DFT results

Formula, Functional, Remark, Valence band discontinuity ΔE_v (positive if higher in Nd₂O₃) [eV], Conduction band discontinuity ΔE_c (positive if higher in Nd₂O₃) [eV]
A-type Nd₂O₃(0001)/palmierite-type Ba₃P₂O₈(0001) heterojunction, r2SCAN+rVV10 with HSE06 band edges, 4f levels left out, 0.232, -1.55